We ran PBE on GeSnO4 in Cmmm, no. 65 (remark: doubtful) and found that its static permittivity is 15. We ran MACE-MPA-0 (machine-learned potential) on CdIrO3 in Cmcm, no. 63 and found that its volume is 12 Å³/atom. We ran PBEsol on a neutral vacancy on the Ga sublattice in zinc-blende GaP (32-atom cell, Ga-rich growth conditions) and found that its defect formation energy is 4.4 eV. When the (100) surface of NiCu in C2/m (6.2 Å film) is calculated with PBEsol, the net moment is 0.2 μB/atom. We ran LDA on a 2D slab of BN in P-6m2, no. 187 (1-layer-thick film) and found that its energy of formation is -1.5 eV/atom. When the (001) surface of rock-salt MgS in Fm-3m (15.7 Å film) is calculated with r²SCAN+rVV10, the ionization energy is 5.8 eV. We ran r2SCAN on a neutral Ga-on-Pt antisite in PtGa in P213 (32-atom cell) and found that its density of states within about 0.4 eV of the Fermi level is 0.188 states/eV per atom. When Pt4GeSi in C2/m, no. 12 is calculated with SCAN, the density of states within about 0.4 eV of the Fermi level is 0.259 states/eV per atom. When a neutral N interstitial in rock-salt TiN in Fm-3m (32-atom cell) is calculated with LDA, the density of states within about 0.4 eV of the Fermi level is 0.390 states/eV per atom. When Al7SnTe2Se2S4 in P3m1, no. 156 (closely spaced impurity pair) is calculated with PBE+D3(BJ), the lattice constant a is 7.545 Å, the lattice constant c is 16.36 Å and the shortest distance between the two Sn atoms is 3.035 Å. We ran PBE on the (11-20) surface of ZnGeN2 in R3m (6.4 Å film) and found that its surface energy is 1.1 J/m2. When Fe4Ni in Fmmm is calculated with SevenNet-0 (machine-learned potential), the volume is 11 Å³/atom. When a neutral vacancy on the Sn sublattice in SnSi2O6 in C2/c, no. 15 (36-atom supercell) is calculated with PBEsol, the net spin moment of the cell is 4 μB. When the Ga2BAs3(100) surface in Imm2, no. 44 (7.6-Å-thick slab) is calculated with PBE, the surface energy is 0.5 J/m2. We ran PBEsol on Mg substituting for Ti in TiPtNiAl3 in Amm2 (25% Mg) and found that its lattice constant a is 3.640 Å, its lattice constant b is 3.934 Å, its lattice constant c is 11.76 Å, its mean distance from the doped site to its 12 nearest neighbours is 2.747 Å and its change in volume per atom is 0.655 %. When HfTi3Si3Ge in Pm is calculated with r2SCAN, the lattice constant a is 5.083 Å, the lattice constant b is 3.689 Å, the lattice constant c is 6.662 Å, the density is 6.367 g/cm³, the mean distance to the nearest neighbour is 2.524 Å and the β of the conventional cell is 90.49 °. When a Cu atom occupying a Zn lattice site in ZnAg3 in P63/mmc, no. 194 (dopant: Cu, 16.7%) is calculated with optB88-vdW (remark: doubtful), the density of states within about 0.4 eV of the Fermi level is 0.266 states/eV per atom. When a neutral vacancy on the O sublattice in AgAuO in Cmme, no. 67 (24-atom supercell) is calculated with PBEsol, the mean outward shift of the defect site's first shell of neighbours is -0.383 Å and the largest shift of a host atom is 0.526 Å. We ran PBE on TiCrO4 in Cmmm, no. 65 and found that its lattice constant a is 6.449 Å, its lattice constant b is 6.482 Å and its lattice constant c is 2.935 Å. When the Cs2PdF6(110) surface in Fm-3m, no. 225 (12.6-Å-thick slab) is calculated with PBE, the ionization energy is 7.1 eV. We ran RPBE on a neutral interstitial O atom in 6H-SiC in P63mc, no. 186 (48-atom cell, C-rich growth conditions) (remark: doubtful: it includes the strain energy of another functional's geometry) and found that its defect formation energy is 1.7 eV. We ran PBEsol on a Se atom occupying a P lattice site in PbSnPCl in R3m, no. 160 (1 of 7 replaced) and found that its substitution energy is -0.5 eV. We ran PBE on CoCuAl2 in P4/mmm, no. 123 and found that its lattice constant a is 2.887 Å and its lattice constant c is 5.996 Å. When the Fe3Sn(110) surface in Fm-3m, no. 225 (6.3-Å-thick slab) is calculated with r2SCAN, the work function is 4.5 eV.